{"compound": "the gas-phase reaction P(iPr)3 → P(iPr)2 + iPr", "method": "PBE0-D3(BJ)", "d(P-C) to the leaving ligand in the reactant [Å]": 1.876, "total WMBO to the leaving ligand": 0.94, "inverse compliance constant of the breaking bond [N/m]": 245, "QTAIM charge of the leaving ligand in the reactant [e]": -0.45, "vertical electronic dissociation energy (unrelaxed fragments) [kJ mol⁻¹]": 319}
{"compound": "gas-phase reaction PMe2(CF3) → PMe2 + CF3", "method": "PBE0-D3(BJ)", "d(P-C) to the leaving ligand in the reactant [Å]": 1.881, "total WMBO to the leaving ligand": 0.89, "inverse compliance constant of the breaking bond [N/m]": 267, "QTAIM charge of the leaving ligand in the reactant [e]": -0.63, "vertical electronic dissociation energy (unrelaxed fragments) [kJ mol⁻¹]": 331}